AuGaS2 (space group R-3m) was studied in MACE-MPA-0 (machine-learned potential), where its bulk modulus K equals 76 GPa.